{"compound": "Na2Ga2TeSe3", "space_group": "No. 5", "method": "r2SCAN+rVV10", "quadrupole coupling size (Ga) [MHz]": 14.2, "highest NQR line (Ga) [MHz]": 7.13, "field gradient Vzz (Te) [×10²¹ V/m²]": -31.9, "field gradient's asymmetry (Te)": 0.95}
{"compound": "NbVO4", "space_group": "No. 13", "method": "r2SCAN+U", "quadrupole coupling size (V) [MHz]": 9.95, "highest NQR line (V) [MHz]": 2.13}
{"compound": "CaCrAl11", "space_group": "No. 12", "method": "r²SCAN", "quadrupole coupling size (Cr) [MHz]": 4.62, "highest NQR line (Cr) [MHz]": 2.36}
{"compound": "BaCoAgP", "space_group": "P4/nmm", "method": "r²SCAN", "quadrupole coupling size (Co) [MHz]": 25.5, "highest NQR line (Co) [MHz]": 5.46, "field gradient Vzz (Ag) [×10²¹ V/m²]": 12.6, "field gradient's asymmetry (Ag)": 0.00, "field gradient Vzz (P) [×10²¹ V/m²]": 0.18, "field gradient's asymmetry (P)": 0.00}
{"compound": "Ca2MgCl6", "space_group": "No. 12", "method": "r2SCAN+rVV10", "quadrupole coupling size (Mg) [MHz]": 3.46, "highest NQR line (Mg) [MHz]": 0.934}
{"compound": "V3CrMn", "space_group": "No. 63", "method": "r²SCAN", "quadrupole coupling size (Mn) [MHz]": 2.05, "highest NQR line (Mn) [MHz]": 0.595}
{"compound": "Ca2LaZn", "space_group": "No. 139", "method": "r²SCAN", "quadrupole coupling size (Zn) [MHz]": 2.05, "highest NQR line (Zn) [MHz]": 0.616}
{"compound": "Ba2Au4In2Ga", "space_group": "No. 139", "method": "r²SCAN", "quadrupole coupling size (In) [MHz]": 33.7, "highest NQR line (In) [MHz]": 5.62, "field gradient Vzz (Ga) [×10²¹ V/m²]": 9.58, "field gradient's asymmetry (Ga)": 0.00, "quadrupole coupling size (Ga) [MHz]": 39.6, "highest NQR line (Ga) [MHz]": 19.8}
{"compound": "Sr2LuCrO6", "space_group": "C2/m", "method": "r2SCAN+U", "quadrupole coupling size (Lu) [MHz]": 526, "highest NQR line (Lu) [MHz]": 105, "field gradient Vzz (Cr) [×10²¹ V/m²]": 6.79, "field gradient's asymmetry (Cr)": 0.57, "quadrupole coupling size (Cr) [MHz]": 24.6, "highest NQR line (Cr) [MHz]": 13.0}
{"compound": "Ti2TaP2", "space_group": "No. 127", "method": "r²SCAN", "quadrupole coupling size (Ta) [MHz]": 521, "highest NQR line (Ta) [MHz]": 112, "field gradient Vzz (P) [×10²¹ V/m²]": 3.55, "field gradient's asymmetry (P)": 0.31}
{"compound": "Ba2Sr4As3F2", "space_group": "No. 139", "method": "r2SCAN+rVV10", "quadrupole coupling size (Sr) [MHz]": 26.6, "highest NQR line (Sr) [MHz]": 4.43, "field gradient Vzz (F) [×10²¹ V/m²]": -1.87, "field gradient's asymmetry (F)": 0.00}
{"compound": "V2CrPt8", "space_group": "No. 12", "method": "r²SCAN", "quadrupole coupling size (Cr) [MHz]": 2.36, "highest NQR line (Cr) [MHz]": 1.31}
{"compound": "ScCoGa3", "space_group": "No. 221", "method": "r²SCAN", "quadrupole coupling size (Co) [MHz]": 33.0, "highest NQR line (Co) [MHz]": 7.06}
{"compound": "ScPt2Cu", "space_group": "No. 47", "method": "r²SCAN", "quadrupole coupling size (Cu) [MHz]": 18.0, "highest NQR line (Cu) [MHz]": 9.05}
{"compound": "DyCrO4", "space_group": "No. 98", "method": "r2SCAN+U", "quadrupole coupling size (O) [MHz]": 2.63, "highest NQR line (O) [MHz]": 0.700}
{"compound": "NiPd2Cu", "space_group": "No. 123", "method": "r²SCAN", "quadrupole coupling size (Pd) [MHz]": 33.9, "highest NQR line (Pd) [MHz]": 10.0, "field gradient Vzz (Cu) [×10²¹ V/m²]": -0.82, "field gradient's asymmetry (Cu)": 0.00, "quadrupole coupling size (Cu) [MHz]": 4.34, "highest NQR line (Cu) [MHz]": 2.17}
{"compound": "Sr2MgNi3Ge4", "space_group": "No. 115", "method": "r²SCAN", "quadrupole coupling size (Mg) [MHz]": 0.365, "highest NQR line (Mg) [MHz]": 0.109}
{"compound": "Hf2Zn2Sn", "space_group": "Cmmm", "method": "r²SCAN", "quadrupole coupling size (Zn) [MHz]": 9.86, "highest NQR line (Zn) [MHz]": 2.95, "field gradient Vzz (Sn) [×10²¹ V/m²]": -11.7, "field gradient's asymmetry (Sn)": 0.98}
{"compound": "Ti2VFe5B2", "space_group": "No. 127", "method": "r²SCAN", "quadrupole coupling size (V) [MHz]": 1.40, "highest NQR line (V) [MHz]": 0.300, "field gradient Vzz (B) [×10²¹ V/m²]": -0.02}
{"compound": "CuNO3", "space_group": "No. 167", "method": "r²SCAN", "quadrupole coupling size (N) [MHz]": 2.63, "highest NQR line (N) [MHz]": 1.97, "field gradient Vzz (O) [×10²¹ V/m²]": 21.8, "field gradient's asymmetry (O)": 0.75, "quadrupole coupling size (O) [MHz]": 13.5, "highest NQR line (O) [MHz]": 3.72}
{"compound": "ScNi2RuB", "space_group": "No. 123", "method": "r²SCAN", "quadrupole coupling size (Ni) [MHz]": 4.95, "highest NQR line (Ni) [MHz]": 2.84, "field gradient Vzz (Ru) [×10²¹ V/m²]": -9.38, "field gradient's asymmetry (Ru)": 0.00, "quadrupole coupling size (Ru) [MHz]": 104, "highest NQR line (Ru) [MHz]": 31.3}
{"compound": "Sr2AsH", "space_group": "P21/c", "method": "r2SCAN+rVV10", "quadrupole coupling size (H) [MHz]": 0.0067, "highest NQR line (H) [MHz]": 0.0065}
{"compound": "Ga2GeS", "space_group": "I-42d", "method": "r²SCAN", "quadrupole coupling size (Ge) [MHz]": 2.61, "highest NQR line (Ge) [MHz]": 0.435, "field gradient Vzz (S) [×10²¹ V/m²]": 1.09, "field gradient's asymmetry (S)": 0.00, "quadrupole coupling size (S) [MHz]": 1.82, "highest NQR line (S) [MHz]": 0.911}
{"compound": "LaMnNiSi2", "space_group": "I-4m2", "method": "r²SCAN", "quadrupole coupling size (Mn) [MHz]": 1.16, "highest NQR line (Mn) [MHz]": 0.349, "field gradient Vzz (Ni) [×10²¹ V/m²]": 0.40, "field gradient's asymmetry (Ni)": 0.00, "quadrupole coupling size (Ni) [MHz]": 1.57, "highest NQR line (Ni) [MHz]": 0.784}